strained cells' stresses (r²SCAN+rVV10) gives MgTe (Fm-3m) (temperature: 600, bands: hse06, carriers: electrons, doping: 19) a longitudinal modulus, as AMSET was given it of 99 GPa.
r2SCAN predicts that cubic MnAl3N4 (P-43m) has a formation energy of -1.2 eV per atom.
r2SCAN predicts that a (10-1)-oriented surface of monoclinic Zn3BeSi2O8 (C2) has a surface energy of 1.1 J/m².
PBEsol predicts that a (105)-oriented surface of tetragonal YGe2 (I41/amd) has a surface energy of 0.6 J/m².
r2SCAN gives trigonal ScHf3B2BiS (P3m1) a density of 9.83 g/cm³ and a states at Fermi level of 0.288 per eV per atom.
DD-r²SCANH with spin-orbit coupling predicts that tetragonal ZnAl2SiN4 (P-42m) has a calculated band gap of 5.1 eV.
r²SCAN, for the best-conducting or the mean polarisation predicts that hexagonal ScAg3In2 (P63/mmc) has an energy of the lowest plasmon for the best-conducting or the mean polarisation of 10.59 eV.
r²SCAN, from the Fermi surface predicts that tetragonal Mo2O (I41/amd) has a mean plasma frequency of 4.83 eV.
HSEsol predicts that MgIn2SnO6 (R3) has a volume of 12 Å³ per atom.
r2SCAN predicts that monoclinic Ba12Hf6Zr5TiO36 (C2/m) has a highest vibration at Γ, with the longitudinal shift of 801 cm⁻¹.
HSEsol gives trigonal MgBe2As2 (P-3m1) a static dielectric constant of 17.
HSE06 predicts that trigonal TlAg2RhO4 (P-31m) has a volume of 14 Å³ per atom.
r²SCAN+rVV10 gives a (21-30)-oriented surface of hexagonal KGaAl2SnP4 (P63mc) an ionization energy of 4.2 eV.
r²SCAN+rVV10 predicts that tetragonal CaMnBi2 (P4/nmm) has a magnetic moment of 0.0 μB per atom.
r2SCAN gives orthorhombic NaSn3P3 (Pmc21) a formation energy of -0.2 eV per atom.
vdW-DF-cx gives hexagonal TaNbS4 (P-6m2) a volume of 19 Å³ per atom.